Within r2SCAN+rVV10, LiGeO2F (P2_1/m) is found to have a ΔE_f of -2.37 eV atom⁻¹.

Al6ZnAs4Se4 (I-4m2) was studied in r2SCAN+rVV10, where its ΔE_f equals -0.76 eV atom⁻¹.

MoTeSe (P-3m1) was studied in rev-vdW-DF2, where its net magnetic moment μ equals 0.00 Bohr magnetons per atom.

Pd3CaO4 (Pm-3n) was studied in r²SCAN, where its ΔE_f equals -1.35 eV atom⁻¹.

CdZnGa4Se4S4 (P-42m) was studied in r²SCAN, where its elastic shear modulus equals 25 GPa and its Young's modulus of elasticity equals 63 GPa.

ThY5O9 (C2/m) was studied in r²SCAN, where its net magnetic moment μ equals 0.00 Bohr magnetons per atom.

Within r²SCAN, CdCN2 (11-20) (R-3m) is found to have a specific surface energy of 0.57 J/m².

MnNi3 (I4/mmm) was studied in r²SCAN (remark: the magnetic order is undecided), where its maximum on-site magnetic moment equals 3.51 μ_B, its magnetization equals 1.46 T, its spin polarization ratio at the Fermi energy (absolute value) equals 65 % and its lowest energy among non-FM spin configurations, referenced to FM equals 1 meV per magnetic atom. Measurements on MnNi3 (Cu3Au type, ordered, Pm-3m) find a saturation magnetisation of 1.11 T (annealed near 400 C, low temperature, approximate). Measurements on MnNi3 (Pm-3m) find an ordered moment of 3.2 μB (for Mn, ordered alloy).

TiCu2O3 (P4/mmm) was studied in HSE, where its crystallographic density D_x equals 1.93 g/cm³ and its E_hull (compound itself excluded from the hull) equals 77 meV/atom.

MoS (P63/m) was studied in r2SCAN+D4, where its elastic shear modulus equals 22 GPa and its Young's modulus of elasticity equals 55 GPa.

Li2ZnGe5 (I-42d) was studied in r2SCAN+rVV10, where its V/N equals 19.2 Å^3/atom.

GaZrTe3 (R-3) was studied in r2SCAN+rVV10, where its net magnetic moment μ equals 0.00 Bohr magnetons per atom.